DFT results

According to r2SCAN, SrSiP₂ (C2/c, no. 15) has a me* of 0.40 m₀.
According to r²SCAN+rVV10, Cu2MnSnTe3S (Cm) has a me* of 0.22 m₀.